DFT results

YSO (P1) (Cm order with 64% unlike pairs) was studied in SevenNet-0 (machine-learned potential), where its energy difference ΔE with respect to the Cm arrangement having 82% dissimilar-atom pairs equals 71.26 meV atom⁻¹.
Within r²SCAN+rVV10, Ag2Cu2Ir2Ni (P1) (P1 ordered phase, 68% dissimilar pairs) (remark: doubtful: it includes the strain energy of another functional's geometry) is found to have an energy difference ΔE with respect to the Cm arrangement having 82% dissimilar-atom pairs of -25.59 meV atom⁻¹.